First-principles data

When NiAs-type IrSn (+1.6% biaxial strain in the (0001) plane, other dimensions held) is calculated with optB88-vdW, the DOS near EF (about ±0.2 eV) is 0.522 states/eV per atom, the Fermi velocity averaged over the Fermi surface is 6.193 10⁵ m/s, the strain energy Es is 9.343 meV per atom and the average in-plane stress (σxx + σyy)/2 (tensile > 0) is 4.234 GPa.